First-principles data

compound; space group; theory; ΔH_f [eV per atom]
NbWIr₆; P4/mmm; DFT (r2SCAN); -0.50
LiV2Br6; P-31m; r2SCAN+U+rVV10; -1.22
Sc8SiTe3; Pm; DFT (r2SCAN); -0.89
Cs₂CdBr₂F₂; I4/mmm; r2SCAN+rVV10; -2.23
KCeAgS₃; Cmcm; r2SCAN+rVV10; -1.51
Tl₄CdBr₆; P4/mnc; r2SCAN+rVV10; -0.99
Ra₂AmSnO₆; Fm-3m; DFT (r2SCAN); -2.71
C18H14BrNO2; P-1; r2SCAN+rVV10; -0.06
LiPr(SO4)2; P21/c; DFT (r2SCAN); -2.23
Ir₂In₉; P2₁/c; DFT (r2SCAN); -0.21
C₃₂H₂₀Cl₄F₆N₄NiS₂; P-1; r2SCAN+rVV10; -0.14
VNi₉Ga₂; P4/mmm; DFT (r2SCAN); -0.28
C₇H₅NSSe; P2₁/c; r2SCAN+rVV10; 0.04
C₁₂H₁₂EuNaO₁₂; C222₁; r2SCAN+rVV10; -0.94
Sc₅Tl₆; Immm; DFT (r2SCAN); -0.28
Ba₃Pt₃Ga; C2/m; DFT (r2SCAN); -0.84
CaCoNi; Imma; DFT (r2SCAN); 0.03
Cs6VAs4; P63mc; r2SCAN+rVV10; -0.59
CdAt₃; C2; r2SCAN+rVV10; -0.36
SrCaZn₄; Imm2; DFT (r2SCAN); -0.27
ScZr₄Cu; P4/mmm; DFT (r2SCAN); -0.02
Sc₂Co₂In; Immm; DFT (r2SCAN); -0.29
Pb₄I₃Br₅; P3m1; r2SCAN+rVV10; -0.91
Nb₂MoAu; P4/mmm; DFT (r2SCAN); -0.09